Within PBEsol on HSE06 geometries, a Ga–vacancy defect pair (Ga_Hf–Va_O) in ordered Hf0.5Zr0.5O2 in Pc (polar orthorhombic polymorph, (001) planes occupied alternately by hafnium and zirconium, net charge +2, electron spin 1/2, at the oxygen position averaging 2.11 Å from 2 Hf and 1 Zr, symmetry close to C1) is found to have a net spin on all the Ga atoms of -0.01 electrons, a net spin on all the Hf atoms of -0.01 electrons, a net spin on all the O atoms of 1.03 electrons and a net spin on all the Zr atoms of -0.02 electrons.

Mn on Ga's site next to a vacancy of Ga in wurtzite GaN in P63mc (charge 0, spin 5/2, about Cs symmetry) was studied in DD-PBE0 on HSE06 geometries (remark: may be spin-contaminated), where its net spin on all the Ga atoms equals 0.09 electrons, its net spin on all the Mn atoms equals 3.05 electrons and its net spin on all the N atoms equals 1.86 electrons.

A Li–Sn defect pair (Li_Ga–Sn_Ga) in beta-Ga2O3 (charge state 0, total spin 1/2, Ga sites with CN = 6 (avg. Ga–O 2.00 Å) and CN = 6 (avg. 2.00 Å), point group ≈ C1) was studied in r2SCAN on HSE06 geometries, where its net spin on all the Ga atoms equals -0.02 electrons, its net spin on all the Li atoms equals 0.00 electrons, its net spin on all the O atoms equals 1.02 electrons and its net spin on all the Sn atoms equals 0.00 electrons.

Within DD-PBE0 on HSE06 geometries, a N–vacancy defect pair (N_P–Va_Ga) in 3C-GaP (charge state -1, S = 1, approximately C_3v symmetry) is found to have a net spin on all the Ga atoms of 0.19 electrons, a net spin on all the N atoms of 0.01 electrons and a net spin on all the P atoms of 1.80 electrons.